First-principles data

* BaHf3V8O24 [P-1]: hybrid DFT (HSE06) formation energy -2.8 eV per atom
* Sr4SmAsS4 [I4/m]: hybrid DFT (HSE06) (remark: 4f levels left out) computed least direct gap 1.75 eV, computed band gap with spin-orbit coupling 1.70 eV
* Hf3Re2N(111) surface [P4_132]: DFT (r2SCAN) surface energy 2.6 J/m²
* RbCu2PaS4(001) surface [Cmcm]: DFT (r2SCAN) ionization potential 2.8 eV